Ni6GeSi2 (space group P-62m) / r²SCAN / basal-plane resistivity due to electron-phonon scattering at room temperature: 16.59 μΩ cm / phonon-limited electrical resistivity ρ<sub>c</sub> at room temperature: 10.58 μΩ cm / dimensionless electron–phonon coupling λ<sub>el</sub>-ph: 0.205 / electron mean free path at room temperature: 12.07 nm
Cs<sub>2</sub>PbBrI<sub>3</sub> (space group #71) / SevenNet-l3i5+D3(BJ) (machine-learned potential) (remark: without LO-TO splitting) / top zone-centre optical mode: 101 cm^-1
HfZr<sub>2</sub>B<sub>6</sub> (space group #191) / OFR2 / electronic density of states near the Fermi level (within about 0.2 eV): 0.099 states/eV per atom
TlAgNa2Br6 (space group R3) / LDA / heat of formation: -1.13 eV per atom
CsAuHgTe2 (space group Cmme) / r²SCAN / average volume per atom: 38.0 Å3/atom
InAlBSb<sub>3</sub> (space group #31) / PBEsol / G<sub>VRH</sub>: 32.18 GPa / Young's modulus E in the Hill approximation: 81.24 GPa / ν<sub>VRH</sub>: 0.262 / H<sub>V</sub> (empirical estimate): 4.859 GPa / longitudinal acoustic velocity (polycrystalline average): 4.295 km s⁻¹ / polycrystalline shear wave velocity: 2.438 km s⁻¹
Ga<sub>3</sub>AlBP<sub>5</sub> (space group #160) / GFN1-xTB (tight binding) (remark: without LO-TO splitting) / top zone-centre optical mode: 652 cm^-1
Nb<sub>2</sub>Ti<sub>2</sub>CN<sub>3</sub> (space group #10), lattice fixed to that of Nb<sub>2</sub>Mo<sub>2</sub>CN<sub>3</sub> / revTPSS / electronic density of states near the Fermi level (within about 0.2 eV): 0.486 states/eV per atom
Rh2Ni3 (space group Immm), -1.5% biaxial strain in the (100) plane / r²SCAN / lattice parameter a: 2.639 angstrom / b-axis length: 3.551 angstrom / c: 12.68 angstrom / density: 10.68 g/cm3 / average nearest-neighbor distance ⟨d<sub>NN</sub>⟩: 2.499 angstrom / smallest first-neighbour distance of nickel: 2.489 angstrom
Sn2Si7C (space group R3m), +0.75% biaxial strain in the (0001) plane / HSE06 / average volume per atom: 20.8 Å3/atom
ZrAuGe2 (space group P4/nmm) / SevenNet-l3i5 (machine-learned potential) (remark: without LO-TO splitting) / top zone-centre optical mode: 197 cm^-1
LaRhGe (space group #187), lattice fixed to that of LaNiGe / r²SCAN / electronic density of states near the Fermi level (within about 0.2 eV): 0.836 states/eV per atom / Fermi velocity averaged over the Fermi surface: 3.618 10⁵ m/s / free-carrier plasma energy averaged over all directions: 4.431 eV / intraband plasma frequency ω<sub>p</sub> (E ∥ ab): 4.885 eV / ω<sub>p</sub> ∥ c: 3.342 eV / directionally averaged resistivity–mean free path product: 12.72 10⁻¹⁶ Ω m²